| Formula | Symmetry | Method | Result |
|---|---|---|---|
| GdNpO4 | P4/mmm | DFT-r2SCAN | V/N 12.8 Å³ per atom |
| CsB2F7 | C2 | DFT-PBE | E_f -2.94 eV/atom |
| CoPdF4 | I4_1md | r2SCAN+U | net spin moment 0.00 Bohr magnetons per atom |
| KPH2 | P21/m | derived from G0W0 with the Bethe-Salpeter equation (from r2SCAN) | calculated absolute difference between the optical band gap and 3.1 eV 0.35 eV |
| TlI7 | Pba2 | r2SCAN+rVV10 | V/N 41.3 Å³ per atom |
| RbAsF6 | Fm-3m | PBE0 | calculated VBM–CBM gap 9.23 eV |
| HfTa2O6F2 | Cmm2 | DFT-r2SCAN | density 8.10 g cm⁻³; E_compound − E_competing phases 32 meV atom⁻¹; E_coh 7.12 eV/atom |
| TlCuFe2Se4 | P4_122 | r2SCAN+rVV10 | net spin moment 0.00 Bohr magnetons per atom |